Computed values

| compound | symmetry | theory | remark | result |
|---|---|---|---|---|
| Cu2Ga3InO6 | C2/m | r²SCAN | - | electronic DOS in a window of about ±0.4 eV centered on the Fermi energy 0.085 states/eV per atom; highest Gamma-point phonon wavenumber of the calculated cell 655.2 cm^-1 |
| AuCs3I2 | Immm | GGA-PBEsol | - | cell volume per atom 52.3 Å3/atom |
| O2Se | P4_2/mbc | HISS | - | computed band gap 5.86 eV |
| NbS2Se2W | R3m | rVV10 | - | bulk modulus 53 GPa |
| Al2C | P-3m1 | HSE06+D3(BJ) | without LO-TO splitting | highest Γ-point phonon frequency 645 cm^-1 |
| ScZrRh2 | P4/mmm | r²SCAN | - | electrical resistivity at 300 K 21.2 uOhm cm |
| Au2RuZr | P4/mmm | AM05 | - | electronic DOS in a window of about ±0.2 eV centered on the Fermi energy 0.176 states/eV per atom; mean Fermi speed 3.917 10⁵ m/s |
| Ca2SSe | R-3m | LDA | - | cell volume per atom 23.2 Å3/atom |
| AlFe4Si2V | R-3m | HISS | - | minimum optical phonon frequency ω_min at the Γ point (imaginary modes negative) 240.6 cm^-1 |
| Ag2AlLa2 | Immm | SevenNet-0 (machine-learned potential) | - | cell volume per atom 25.7 Å3/atom |
| InMnSn | I4mm | MACE-MPA-0 (machine-learned potential) | without LO-TO splitting | highest Γ-point phonon frequency 133 cm^-1 |
| Ag2NiZn3 | P4/mmm | GGA-PBEsol | - | electronic DOS in a window of about ±0.2 eV centered on the Fermi energy 0.378 states/eV per atom; unscreened plasma frequency along c 7.469 eV; bulk resistivity × MFP, directional mean 8.125 10⁻¹⁶ Ω m²; product of resistivity and electron mean free path in the ab plane 7.526 10⁻¹⁶ Ω m²; product of resistivity and electron mean free path along the c direction 9.661 10⁻¹⁶ Ω m² |
| AgCsKSb | P2_1/m | r²SCAN | - | static εr 10.8 |
| As2GaIn3P2 | Pmm2 | AM05 | - | computed band gap 0.20 eV |
| CMoSiW | Pmm2 | PET-MAD-S 1.6 (machine-learned potential) | - | heat of formation 0.01 eV per atom |
| InKTe2 | I-4m2 | vdW-DF3-opt1 | - | heat of formation -0.66 eV per atom |